Task: estimate the PBEsol result for Ca₂Zn₃Se₄Te (space group Imm2).
Answer: electron effective mass m* 0.17 m_e